Simulation summary

Compound	Symmetry	Case	Theory	Result
orthorhombic Mg5S3SeTe	Imm2	shear strain of +6.75% between the [100] and [010] directions	r2SCAN	lowest optical phonon frequency at Γ (imaginary shown as negative) 49.87 cm^-1; average high-frequency dielectric constant 4.183; isotropically averaged refractive index n(λ → ∞) 2.045
tetragonal GaIr3V2	P4/mmm	-	vdW-DF2	lowest optical phonon frequency at Γ (imaginary shown as negative) 45.28 cm^-1
ZrSe2Cl2	P-1	-	rVV10	lowest optical phonon frequency at Γ (imaginary shown as negative) 62.75 cm^-1
tetragonal GaMg2AgO4	I-42m	shear strain of +3.38% between the [001] and [100] directions	PBEsol	lowest optical phonon frequency at Γ (imaginary shown as negative) 81.65 cm^-1
pyrite-type SnO2	Pa-3	ε = +1% along [111], all other strain components zero	rigid-ion Morse (force field)	lowest optical phonon frequency at Γ (imaginary shown as negative) 128.6 cm^-1
L12 Pt3Hf	-	biaxially strained by -2.25% in the (001) plane	SG4	lowest optical phonon frequency at Γ (imaginary shown as negative) 112.7 cm^-1
tetragonal PbAuNi2	P4/mmm	-	LDA	lowest optical phonon frequency at Γ (imaginary shown as negative) 41.05 cm^-1
tetragonal VTi2Si2	P4/mbm	-	HSE06	lowest optical phonon frequency at Γ (imaginary shown as negative) 146.2 cm^-1
orthorhombic ZnPb2SSe2	Imm2	-	AM05	lowest optical phonon frequency at Γ (imaginary shown as negative) 33.55 cm^-1
orthorhombic Sn2AlZn3Y3La3	Imm2	-	PBEsol	lowest optical phonon frequency at Γ (imaginary shown as negative) 37.64 cm^-1
Al2HfN	Immm	-	r2SCAN	lowest optical phonon frequency at Γ (imaginary shown as negative) 173.9 cm^-1
cubic Cu2AgRh	Fm-3m	-	PBEsol	lowest optical phonon frequency at Γ (imaginary shown as negative) 161.0 cm^-1
triclinic Bi3AgS6	P-1	ε = +1.6% along [010], all other strain components zero	PBEsol	lowest optical phonon frequency at Γ (imaginary shown as negative) 28.55 cm^-1
CaGa2P2O7	R32	on the lattice of CaGa2As2O7	PBEsol	lowest optical phonon frequency at Γ (imaginary shown as negative) 10.27 cm^-1
trigonal Al5InAsSb5	P3m1	+3% biaxial strain in (11-20), no Poisson relaxation	PET-MAD-S 1.6 (machine-learned potential)	lowest optical phonon frequency at Γ (imaginary shown as negative) 31.40 cm^-1
hexagonal Re3N	P-6m2	-	HSE06	lowest optical phonon frequency at Γ (imaginary shown as negative) 133.3 cm^-1
rhombohedral KAcSe2	R-3m	-	r2SCAN	lowest optical phonon frequency at Γ (imaginary shown as negative) 85.20 cm^-1; average high-frequency dielectric constant 4.489; isotropically averaged refractive index n(λ → ∞) 2.119; birefringence Δn (ne − no) -0.238
trigonal In2Se	P-3m1	biaxially strained by -1% in the (11-20) plane	LDA	lowest optical phonon frequency at Γ (imaginary shown as negative) 92.49 cm^-1
trigonal Bi2Li5Rb	P3m1	-	PET-OMat-S+D3(BJ) (machine-learned potential)	lowest optical phonon frequency at Γ (imaginary shown as negative) 27.89 cm^-1
orthorhombic Sn3Si6C	Imm2	1 GPa	PBEsol	lowest optical phonon frequency at Γ (imaginary shown as negative) 52.02 cm^-1
KTlSSe	I212121	-	r2SCAN	lowest optical phonon frequency at Γ (imaginary shown as negative) 45.99 cm^-1
orthorhombic Pt4VMnMo2	Cmmm	fixed Ta2MnVPt4 cell	SevenNet-l3i5 (machine-learned potential)	lowest optical phonon frequency at Γ (imaginary shown as negative) -47.20 cm^-1
orthorhombic Pb3BaSe4	Cmmm	-	PBEsol	lowest optical phonon frequency at Γ (imaginary shown as negative) 14.98 cm^-1
monoclinic Pt2RhSi	C2/m	-	PBEsol	lowest optical phonon frequency at Γ (imaginary shown as negative) 61.50 cm^-1; electron-phonon coupling parameter 0.363; mean free path le of conduction electrons at 300 K 3.872 nm